DFT results

Formula	Symmetry	System	Method	Remark	Result	lab value
monoclinic As3 Ga2 In3 P2	Cm, No. 8	-	DFT-PBEsol	doubtful: the gap is so narrow that the bands may be inverted	orientationally averaged effective hole mass (harmonic average) 0.057 m_e	-
hexagonal zirconium digermanide (ZrGe₂)	P6/mmm, No. 191	-	OFR2	-	electronic density of states near the Fermi level (within about 0.2 eV) 0.546 states/eV per atom; Fermi-surface average of vF 6.536 10⁵ m/s; energy relative to the P6222 phase 430.8 meV atom⁻¹	-
monoclinic Ag2 Al5 Cu2 Rh1	Cm, No. 8	-	PET-OMat-S (machine-learned potential)	-	Hill shear modulus 45.65 GPa; modulus of elasticity (Hill average) 119.2 GPa; Hill-averaged Poisson ratio 0.306; polycrystalline longitudinal sound velocity 5.160 km s⁻¹; polycrystalline transverse sound velocity 2.729 km s⁻¹; θD^el 362.5 K	-
orthorhombic La2 Pd1 Pt1	Pmc2₁, No. 26	-	DFT-r2SCAN	-	lattice parameter a 4.647 Å; lattice constant b 5.811 Å; lattice parameter c 7.511 Å; density 9.485 g/cm³; mean NN distance 3.024 Å	-
orthorhombic Mg2 S2 Se3 Zn3	Imm2, No. 44	-	DFT-HSE06	-	lattice parameter a 4.010 Å; lattice constant b 4.020 Å; lattice parameter c 28.54 Å; density 3.941 g/cm³; mean NN distance 2.447 Å; shortest bond length from Mg to its first coordination sphere 2.453 Å	-
trigonal S2 Se4 Sn3	P3̄m1, No. 164	17% unlike-species pairs, P3̄m1 ordering	PBEsol+D3(BJ)	-	calculated band gap 0.68 eV	-
hexagonal Cr1 Ge2	P6₂22, No. 180	-	DFT-r2SCAN	-	density 8.041 g/cm³; mean NN distance 2.563 Å; lattice parameter a 4.635 Å; lattice parameter c 6.567 Å; avg. NN distance at the Ge site (10 neighbors) 2.633 Å	-
orthorhombic Ag9 Li1	Pmmm, No. 47	-	PET-MAD-S 1.6 (machine-learned potential)	-	cell volume per atom 17.2 Å^3/atom	-
RbCo3O6	C2/m	+1% biaxial strain in the (010) plane	SevenNet-l3i5 (machine-learned potential)	-	energy relative to the unstrained structure 0.755 meV atom⁻¹; average of the two in-plane principal stresses (tension taken as positive) 0.864 GPa	-
orthorhombic As2 Ga1 In3 Sb2	Pmm2, No. 25	-1% strain applied along the [010] axis	DFT-r2SCAN	-	lattice parameter a 4.392 Å; lattice constant b 4.370 Å; lattice parameter c 12.56 Å; density 5.565 g/cm³; mean NN distance 2.650 Å; shortest bond length from As to its first coordination sphere 2.557 Å	-
Pd2Co3Pt2Ni	I-4m2	+1.5% biaxial strain in the (100) plane	BEEF-vdW	doubtful: the cells may differ in a second way, such as a distortion that only some of them made, so their differences needn't come from the stated change	electronic density of states near the Fermi level (within about 0.2 eV) 1.192 states/eV per atom	-
CSe2	P42/mnm	at 3 GPa	r²SCAN+D3(BJ)	-	me* 0.65 m_e	-
monoclinic Ge1 Mg3 Sc2	Pm, No. 6	-	rev-vdW-DF2	doubtful: it includes the strain energy of another functional's geometry	E_f -0.18 eV atom⁻¹	-
alpha-mercury sulfide	-	-	MS0	-	me* 0.72 m_e	HgS (β, F-43m): electron mass = 0.028 m_e
orthorhombic Cr1 Rh5 V2	Imm2, No. 44	-	DFT-r2SCAN	doubtful	E_f -0.31 eV atom⁻¹	-
rhombohedral Ag4 Sn1	R3̄m, No. 166	-	MACE-MPA-0 (machine-learned potential)	-	elastic stiffness constant C44 12.53 GPa; Hill-averaged Poisson ratio 0.393; polycrystalline longitudinal sound velocity 2.973 km s⁻¹; polycrystalline transverse sound velocity 1.247 km s⁻¹; θD^el 154.9 K	-